| crystal | case | method | remark | surface energy (mean of both faces) [J/m2] | energy relative to the bulk monoclinic (P21/c) phase [meV per cation] | magnitude of the difference between its faces' vacuum levels [eV] |
|---|---|---|---|---|---|---|
| a free-standing (110) film of 6 cation layers cut from monoclinic (P21/c) HfO2 | bare | HSE06 on r2SCAN+rVV10 geometries | not checked against measurements | 1.5 | 590.8 | 0.00 |